Simulation summary

| formula | system | functional | remark | result |
|---|---|---|---|---|
| vapor-phase conversion of Nb(CH₃O)₅ and OH into Nb(CH₃O)₄(HCHO) and H₂O by an abstraction mechanism | - | PW6B95-D3(BJ)//ωB97X-D3(BJ) | the same calculation in ωB97M-V missed its lab check on activation energies | activation enthalpy at 298 K (from separated reactants, doublet path) -76.4 kJ/mol |
| gas-phase ligand exchange Cu(acac)2 + Si2H6 → CuH(acac) + CH3C(O)CHC(CH3)OSiH2SiH3 | acac: acetylacetonate | r2SCAN-D4//ωB97X-D3(BJ) | not checked against measurements; the saddle lies below the separated products; a lower saddle may exist | activation enthalpy at 298 K (from separated reactants, doublet path) 73.8 kJ/mol |
| the gas-phase protolysis InF3 + CH3SH → In(CH3S)F2 + HF | - | PBE0-D3(BJ)//ωB97X-D3(BJ) | the same calculation in ωB97M-V missed its lab check on activation energies; the saddle lies below the separated products | activation enthalpy at 298 K (from separated reactants, singlet path) -77.9 kJ/mol |
| the gas-phase protolysis Pt(CH3)2(NH2)Cp + NH3 → Pt(CH3)(NH2)2Cp + CH4 | - | ωB97M-V//ωB97X-D3(BJ) | this method missed its lab check on activation energies | activation enthalpy at 298 K (from separated reactants, singlet path) 172.7 kJ/mol |